compound & symmetry & theory & compression modulus [GPa] \\
\hline
RhCo$_4$Ga$_5$ & P4/mmm & DFT-PBEsol & 202 \\
Mn$_3$Fe$_3$PdNi & Cmme & MACE-MPA-0 (machine-learned potential) & 138 \\